First-principles data

Task: estimate the B2GP-PLYP-D3(BJ)//ωB97X-D3(BJ) result for the gas-phase ion-pair formation e⁻ + GeCl → Ge⁺ + Cl⁻ + e⁻ (remark: not checked against measurements).
Answer: thermochemical threshold E$_{th}$(0 K) 8.24 eV

Q: What does B2GP-PLYP-D3(BJ)//ωB97X-D3(BJ) give for the electron-induced heterolytic cleavage SeO$_{2}$F$_{2}$ → SeO$_{2}$F⁺ + F⁻ with isomerization of the cation in the gas phase (remark: not checked against measurements)?
A: The thermochemical threshold E$_{th}$(0 K) is 10.81 eV.

Q: What does B2GP-PLYP-D3(BJ)//ωB97X-D3(BJ) give for the gas-phase dissociative electron attachment e⁻ + SiMe(OEt)2 → SiMe(OEt)⁻ + OEt (remark: not checked against measurements; a structure keeps a stray imaginary mode)?
A: The thermochemical threshold E$_{th}$(0 K) is 3.33 eV.

Q: What does r2SCAN-D4//ωB97X-D3(BJ) give for the gas-phase dissociative ionization e⁻ + GeMeCl → GeCl⁺ + CH3 + 2 e⁻ (remark: not checked against measurements)?
A: The thermochemical threshold E$_{th}$(0 K) is 10.00 eV.

Q: What does CCSD(T)//ωB97X-D3(BJ) give for the reaction SiCl$_{3}$(NCO)(g) + e⁻ → SiCl$_{3}$⁻(g) + NCO(g) (remark: not checked against measurements)?
A: The thermochemical threshold E$_{th}$(0 K) is 2.22 eV.

Task: estimate the B2GP-PLYP-D3(BJ)//ωB97X-D3(BJ) result for the reaction ScCl$_{3}$(PH$_{3}$)(g) + e⁻ → ScCl$_{3}$⁻(g) + PH$_{3}$(g) (remark: not checked against measurements).
Answer: thermochemical threshold E$_{th}$(0 K) -0.75 eV

Task: estimate the CCSD(T)//ωB97X-D3(BJ) result for the dissociative (e,2e) reaction of gas-phase GaCl$_{2}$I leading to neutral GaCl$_{2}$ and the I⁺ ion (remark: not checked against measurements).
Answer: thermochemical threshold E$_{th}$(0 K) 13.17 eV

Q: What does CCSD(T)//ωB97X-D3(BJ) give for the gas-phase DEA reaction ZrOI + e⁻ → ZrI⁻ + O (remark: not checked against measurements; some of this molecule's thresholds have a large triples correction)?
A: The thermochemical threshold E$_{th}$(0 K) is 6.66 eV.

Task: estimate the ωB97M-V//ωB97X-D3(BJ) result for the gas-phase dissociative electron attachment e⁻ + n-C6H14 → CH3CH2CHCH2CH2CH3 + H⁻ (parent molecule: hexane) (remark: not checked against measurements).
Answer: thermochemical threshold E$_{th}$(0 K) 3.41 eV

Task: estimate the r2SCAN-D4//ωB97X-D3(BJ) result for the gas-phase dissociative electron attachment e⁻ + BMe(NH2)2 → BMe(NH2)⁻ + NH2 (remark: not checked against measurements).
Answer: thermochemical threshold E$_{th}$(0 K) 5.29 eV

Task: estimate the ωB97M-V//ωB97X-D3(BJ) result for the gas-phase dissociative ionization e⁻ + LaCp2 → LaCp⁺ + Cp + 2 e⁻ (remark: not checked against measurements).
Answer: thermochemical threshold E$_{th}$(0 K) 9.01 eV

Q: What does PBE0-D3(BJ)//ωB97X-D3(BJ) give for the gas-phase ion-pair formation e⁻ + Si(NMe2) → Si⁺ + NMe2⁻ + e⁻ (remark: not checked against measurements)?
A: The thermochemical threshold E$_{th}$(0 K) is 11.66 eV.

Task: estimate the PBE0-D3(BJ)//ωB97X-D3(BJ) result for the gas-phase dissociative ionization e⁻ + Si(nPr)F3 → SiF3 + nPr⁺ (rearranged) + 2 e⁻ (remark: not checked against measurements).
Answer: thermochemical threshold E$_{th}$(0 K) 11.24 eV

Q: What does B2GP-PLYP-D3(BJ)//ωB97X-D3(BJ) give for the gas-phase ion-pair formation e⁻ + 2-C4F6 → CF3CC⁻ + CF3⁺ + e⁻ (parent molecule: hexafluoro-2-butyne) (remark: not checked against measurements)?
A: The thermochemical threshold E$_{th}$(0 K) is 10.36 eV.

Task: estimate the PBE0-D3(BJ)//ωB97X-D3(BJ) result for the gas-phase ion-pair formation e⁻ + [Al(NMe2)3]2 → Al(NMe2)3⁺ + Al(NMe2)3⁻ + e⁻ (remark: not checked against measurements).
Answer: thermochemical threshold E$_{th}$(0 K) 9.51 eV

Task: estimate the r2SCAN-D4//ωB97X-D3(BJ) result for the gas-phase dissociative ionization e⁻ + Se(SiH3) → Se + SiH3⁺ + 2 e⁻ (remark: not checked against measurements).
Answer: thermochemical threshold E$_{th}$(0 K) 11.49 eV